When monoclinic C₂CaFeIr in Cm is calculated with r2SCAN, the net spin moment is 0.00 μB per atom.